- Tl4AgNp3O12 (Im-3m): HSE06 calculated band gap 0.00 eV
- CaLa2N2 (Immm): HSE06 calculated band gap 0.00 eV
- BaLa4Se5 (C2/m): HSE06 calculated band gap 0.00 eV
- BaPtPbH2 (P63/mmc): HSE06 calculated band gap 0.00 eV
- CeYCu2O2Te2 (P4mm): HSE06 calculated band gap 2.01 eV
- NH4InBr4 (I41/a): r²SCAN+rVV10 calculated band gap 3.28 eV
- Rb3PuBr7 (Cm): r²SCAN+U calculated band gap 0.91 eV
- ordered GeTe0.5Se0.5 (R-3m): GW (G₀W₀@HSE06) calculated band gap 0.56 eV